Q: What does r²SCAN+rVV10 give for an unsupported 8-cation-layer Hf0.5Zr0.5O2 (112) slab cleaved from the tetragonal P42/nmc phase (3.6 x 3.6 x 5.2 Å reference cell for hkl, interleaved Hf and Zr planes, top and bottom surfaces each with 3 HF adsorbed per 37 Å² cell) (remark: not checked against measurements; it may have no barrier to the lower form; only metastable)?
A: The abs. IP polar displacement, cations vs. anions, film center is 0.045 Å.